Formula, Space group, Method, ΔHf [eV/atom]
trigonal TiSiC₂, "P3m1, No. 156", PET-MAD-S 1.6 (machine-learned potential), -0.3